{"compound": "Si(100)-(2×1) passivated with one H per dimer atom (two per dimer)", "system": "etch step Br2(g) → Br (on its neighbour Si) + Br (on the site's own Si), with the surface's Si-Si parted (the first reaction of Br2 near the Si-Si back bond of (*Si)2(*SiH)SiH), surface unit cell of 1.18 nm²", "method": "RPBE//r²SCAN+rVV10", "remark": "r2SCAN+rVV10 missed its lab check on barriers; another bond may react more easily", "reaction barrier with respect to the adsorbed reactant [eV]": 0.42, "saddle-point energy relative to the separated reactants [eV]": 0.50, "barrier height for the reverse reaction [eV]": 2.22, "overall activation barrier (maximum energy increase from any state to a subsequent one) [eV]": 0.50}
{"compound": "α-cristobalite SiO₂(101) slab terminated by 4.9 single Si–OH groups per nm² of surface", "system": "etch step (*O)2SiF2 + NH3(g) → (*O)SiF2(NH2) + *OH (NH3 breaking the Si-O back bond; once the site has reacted with 1 HF), 1.63 nm² supercell", "method": "HSE06-D3(BJ)//r²SCAN+rVV10 with a CCSD(T) cluster correction", "remark": "r2SCAN+rVV10 missed its lab check on barriers", "reaction barrier measured from the adsorbed initial state [eV]": 1.71, "saddle-point energy relative to the separated-reactant asymptote [eV]": 1.03, "backward barrier [eV]": 0.68}
{"compound": "β-Si3N4(0001) with 6.0 OH and 6.0 NH per nm²", "system": "reaction MoO2Br2 → MoO2Br2(HO)* (in which the surface's Si-O bond parts, with what it took from the surface in brackets), 1.50 nm² cell", "method": "optB88-vdW//r²SCAN+rVV10", "remark": "r2SCAN+rVV10 missed its lab check on barriers; the slab has a lower form", "energy barrier with respect to the adsorbed state [eV]": 1.54, "ΔE‡ relative to the separated reactants [eV]": 0.71}
{"compound": "otherwise H-covered Si(001)-2×1, with one Ge atom in the nearest like top site that isn't bonded to the site", "system": "reaction Cl* + H* → HCl(g) (recombinative desorption) at the two atoms of one dimer (Si-Cl and Si-H), 2.36 nm² cell", "method": "HSE06-D3(BJ)//r²SCAN+rVV10 with a CCSD(T) cluster correction", "remark": "r2SCAN+rVV10 missed its lab check on barriers; a lower path may exist; no saddle was found", "activation barrier [eV]": 2.99}